| Crystal | Symmetry | Case | experiment | Method | Remark | Workfunction [eV] |
|---|---|---|---|---|---|---|
| NiYC2 | Amm2 | (010) slab, film thickness 6.7 Å | - | r2SCAN | - | 4.29 |
| NbTaTiC3 | I4mm | (110) slab, film thickness 4.4 Å | - | r²SCAN+rVV10 | - | 3.44 |
| In | - | (111) film, about 8 Å thick, with Nb for the outermost In | - | PBE | - | 3.98 |
| α-Nb2C | Pnma | (100) slab, film thickness 16.3 Å | - | PBEsol | - | 3.34 |
| Ge2SiC3 | Cm | (010) slab, film thickness 8.0 Å | - | LDA | - | 4.70 |
| ZrTiSi4 | F222 | (110) surface, 8.5 Å film | - | LDA | - | 4.21 |
| FeCoNi | I4mm | (100) surface, 3.7 Å film | - | PBEsol | - | 4.44 |
| AlNb4Te8 | F-43m | (001) slab, film thickness 5.6 Å | - | PBE | - | 4.78 |
| NiMo | - | slab cut parallel to the (110) plane, ≈11-Å-thick layer, film plane {100} in the underlying cubic frame, outermost Ni exchanged for Pt | - | r2SCAN | - | 4.76 |
| monoclinic CoAs2 | - | (001) slab, film thickness 10.6 Å | - | rVV10 | - | 4.90 |
| FeCoB2 | Pmc21 | (010) surface, 3.9 Å film | - | PBEsol | - | 4.72 |
| Mo3TiTe8 | Pm | two-dimensional (2D) nanosheet, thickness 1 layer | - | LDA | doubtful | 5.09 |
| AlZr2 | I4/mcm | (101) slab, film thickness 12.7 Å | - | LDA | - | 3.92 |
| PtVSi | F-43m | (110) slab, film thickness 8.1 Å | - | LDA | - | 4.52 |
| SnTiS2Se2 | Cm | two-dimensional (2D) nanosheet, 2 ML | - | PBE | doubtful | 5.91 |
| Ru2NbTi | P4/mmm | (110) slab, film thickness 4.3 Å | - | r2SCAN | - | 4.35 |
| Al3Cu | C2/m | (010) slab, film thickness 8.4 Å | - | PBE | - | 4.05 |
| TiHfN | Cmmm | (100) slab, film thickness 10.4 Å | - | PBE | - | 2.95 |
| AlMoTi2 | Fm-3m | (110) slab, film thickness 4.4 Å | - | PBEsol | - | 4.26 |
| fcc Cd | - | (111) slab, film thickness 7.6 Å | Cd (hexagonal close-packed, P63/mmc): work function = 4.07 eV (photoelectric) | PBE | - | 3.99 |
| dhcp Al | - | (10-10) slab, film thickness 7.4 Å | Al (fcc, Fm-3m): work function = 4.08 eV | PBE+D3(BJ) | - | 4.10 |
| VOCl | - | neutral vanadium vacancy in a sheet, supercell of 24 atoms | - | LDA | doubtful | 5.74 |
| NiAs-type BiNi | - | (10-10) slab, film thickness 3.6 Å | - | r2SCAN | - | 4.64 |
| Cu2RhZr3 | Cmmm | (100) slab, film thickness 6.8 Å | - | PBEsol | - | 3.90 |